With r²SCAN, we obtain for Pd4Cu3Ge (I4/mmm) (-1.2% biaxial strain in the (001) plane) an electronic DOS in a window of about ±0.2 eV centered on the Fermi energy of 0.331 states/eV per atom, a strain energy of 2.161 meV/atom and a ⟨σ_∥⟩ (tension positive) of -1.664 GPa. Calculations on naphthalene (C10H8) with rVV10 (remark: without LO-TO splitting) yield a maximum zone-center phonon frequency (no LO-TO splitting) of 3109 cm-1.